PBE0-D3(BJ)//ωB97X-D3(BJ) run on gas-phase ion-pair formation e⁻ + HfH(vinyl)3 → HfH(vinyl)2⁺ + C2H3⁻ + e⁻ (remark: not checked against measurements) finished: thermochemical threshold energy at 0 K = 9.31 eV
harmonic transition-state theory on RPBE//rev-vdW-DF2 run on reaction Al(CH3CH(CH2)CH3)2(EtCp)* → Al(CH3CH(CH2)CH3)(EtCp)* + CH3CH(CH2)CH3* on Al/Ni-terminated NiAl(110) finished: log10 of the backward rate constant in s⁻¹ (300 °C, per site at unit coverages) = 6.3, log10 of the reaction probability per collision from the gas (300 °C) = -16.6
hybrid DFT (HSE06) run on cubic diamond (carbon), boron hopping between interstitial positions, path: the lowest for long-range travel, charge +1 finished: migration barrier = 0.49 eV
ωB97M-V//ωB97X-D3(BJ) run on gas-phase dissociation Ta(NtBu)F2 → TaF2 + NtBu (remark: not checked against measurements; a ground state's spin is unsure) finished: bond dissociation energy at 0 K = 5.94 eV
r²SCAN with HSE06 band edges + a polaron self-interaction correction run on sinoite (disilicon dinitride oxide), point defect S_{O}, best-case growth conditions for incorporation, μ_S = -1.14 eV and μ_O = -4.66 eV with the elemental standard states as zero (remark: not converged with the cell's size; not checked against measurements) finished: formation energy with Fermi level at valence band top (charge +1) = -0.19 eV
PBEsol ΔSCF on r²SCAN+rVV10 geometries run on clean Ir(111), Cl atom (bonded to Mo, and to Ir of the surface; Cl-Mo 2.82 Å, Cl-surface Ir 2.36 Å) of intact adsorbed MoOCl4, coverage = 0.98/nm2 (remark: not checked against measurements; partly dissociated, with a bond stretched by over 18%; at best metastable, as a reacted form is lower) finished: core-level Cl 2p3/2 binding-energy shift (relative to Cl bonded to Mo in gaseous MoOCl4, after adding the adsorbate-free surface's work function) = -2.46 eV
RPBE run on Σ87 (11 -7 2)[11-2] symmetric tilt grain boundary in bcc Mo (remark: not checked against measurements) finished: work of separation = 3.80 J/m²
HSE06 ΔSCF on r²SCAN+rVV10 geometries run on monoclinic ZrO2(-111) hydroxylated to 4.5 bridged OH groups/nm², C atom (in C9H17N2Zr; bonded to H, 2 C and Zr; one of 5 alike) of the adsorbed product of the step O-H* + ZrCp(NMe2)3 → O-Zr(C5H5)(NMe2)2* + HNMe2, coverage = 0.75/nm2 (remark: its lab check passed, but had no case like this; the product may have lower forms) finished: core-level C 1s binding energy (from the vacuum level of the adsorbate-free surface, calibrated to one measured line) = 289.30 eV
r²SCAN+rVV10 run on SiH4 adsorbed on the α-quartz SiO2(0001) surface bearing 9.7 F atoms per nm², intact molecule, surface coverage 0.70 nm^-2 (remark: not checked against measurements) finished: adsorption energy (negative if bound) = -0.17 eV
DFT (r2SCAN) run on InGaZnO4 (amorphous, quench rate = 3 K/ps), Ga atom (bonded to 4 O; 2.70 Å from the defect) at interstitial H (charge +1; as a hydroxyl; nearest metals In at 2.6 Å, Zn at 2.6 Å, In at 2.6 Å, Ga at 2.7 Å and Zn at 2.9 Å) (remark: not checked against measurements; a learned potential made the glass; includes a lasting rearrangement of the glass; without the cell's charged background, about 0.2 eV higher per unit of positive charge; with the core hole its sign may differ) finished: initial-state Ga 1s binding-energy shift (relative to its element's mean in the defect-free film) = -0.07 eV, initial-state Ga 1s binding-energy shift (relative to the same atom without the defect) = -0.21 eV
hybrid DFT (HSE06) run on N on O's site in amorphous In-Ga oxide (In:Ga = 1:1), at an O site originally bonded to Ga at 1.84 Å, Ga at 1.86 Å, In at 2.08 Å (remark: a learned potential made the glass; not checked against measurements, and a related check on crystals missed; one site in one model) finished: reaction energy of filling the O vacancy (negative if favourable) (from ½N2, charge 0 when empty and -1 when filled, Fermi level at the conduction band minimum) = 0.55 eV, reaction energy of filling the O vacancy (negative if favourable) (from ½N2, charge +2 when empty and -1 when filled, Fermi level at the conduction band minimum) = 1.33 eV
r²SCAN+rVV10 run on bare Cu(111), reaction HfCp(NMe2)3 → Hf(C5H5)(NMe2)2* + NMe2* (HfCp(NMe2)3 = (cyclopentadienyl)tris(dimethylamido)hafnium) at a full inhibitor layer of pyrrole (bound by pyrrole → C4H4N* + ½ H2; 4.0 per nm²), less one molecule per cell,, 1.48 nm² cell (remark: not checked against measurements; a surface atom is drawn up, over an unknown barrier; the inhibitors move aside, over an unknown barrier) finished: reaction energy (from the separated reactants to the adsorbed products) = -0.07 eV
PBEsol ΔSCF on r²SCAN+rVV10 geometries run on monoclinic HfO2(001) hydroxylated to 7.6 bridged OH groups/nm², N atom (in C6H16HfN2; bonded to 2 C and Hf, and to Hf of the surface) of the adsorbed product of the step O-H* + O-Hf(NEtMe)3* → (O)2Hf(NEtMe)2* + HNEtMe (earlier: Hf(NEtMe)4 binds at O-H and loses NEtMe as HNEtMe), coverage = 0.95/nm2 (remark: not checked against measurements; the product may have lower forms) finished: core-level N 1s binding-energy shift (relative to N bonded to 2 C and Hf in gaseous Hf(NEtMe)4) = 0.02 eV
PBEsol on HSE06 geometries run on gallium(III) nitride, point defect Ga_{i}, charge +2, spin 1/2, about C3v symmetry, nucleus: Ga with 3 N at 1.94 to 1.95 Å and 6 Ga at 2.43 to 2.51 Å, part of the defect and with the most spin (remark: the isotropic part lacks core polarization) finished: isotropic ⁶⁹Ga hyperfine coupling a = 3528 MHz, axial ⁶⁹Ga hyperfine coupling b (A∥ = a + 2b) = 60.0 MHz
r²SCAN on r²SCAN+rVV10 geometries run on Si(100)-(2×1), with one NH2 and one H on each dimer, and every NH2 on the same side of the row, In atom (bonded to 3 C, and to N of the surface) of intact adsorbed InMe3, coverage 0.85 per nm² finished: Bader charge of In (ground state) = 1.25 e, Bader charge of In (with the core hole, counting its charge) = 1.60 e, adsorbate's gain of Bader electrons with the core hole (which overstates the charge transfer) = 0.15
r²SCAN + transition-state theory with r²SCAN vibrations run on surface Ca vacancy on Ca/Si-terminated CaSi(001) (CrB structure), bulk-truncated surface (remark: this method missed its lab check on pure metals' adatoms; its lowest form is Si vacancy plus Si on Ca's site; a lower path may exist; this ideal face wouldn't be stable in equilibrium; uses lower magnetic states in which it wasn't relaxed) finished: log10 of the defect's own diffusion coefficient in cm²/s at 300 °C (across [100]) = -22.7